hydroxylated α-cristobalite SiO2(101) (4.9 OH/nm², single silanols), etch step (*O)3SiBr + HF(g) + H2O(g) → (*O)3SiF + HBr(g) + H2O(g) (HF replacing Br, with H2O as the proton's relay), 1.63 nm² slab model; r2SCAN+rVV10; pre-reaction highest occupied energy level of the slab with respect to vacuum: -7.97 eV; position of the slab's lowest empty level prior to reaction, with the vacuum level set to zero: -1.59 eV; highest occupied energy level of the slab relative to vacuum after the reaction step and removal of any gaseous product: -8.21 eV; position of the slab's lowest empty electronic level after the step and loss of any gaseous product (vacuum level set to zero): -1.53 eV
Si(100)-(2×1) saturated with coadsorbed NH2 and H (one of each per dimer, NH2 in a same-side arrangement along the row), etch step (*Si)2(*SiH)Si(NH2) + H2O(g) → (*Si)2(*SiH)Si(OH) + NH3(g) (H2O replacing NH2), 1.18 nm² slab model; r2SCAN+rVV10 (remark: its k-points omit Γ, so the gap may be too wide); pre-reaction highest occupied energy level of the slab with respect to vacuum: -4.54 eV; position of the slab's lowest empty level prior to reaction, with the vacuum level set to zero: -3.02 eV; highest occupied energy level of the slab relative to vacuum after the reaction step and removal of any gaseous product: -4.65 eV; position of the slab's lowest empty electronic level after the step and loss of any gaseous product (vacuum level set to zero): -3.12 eV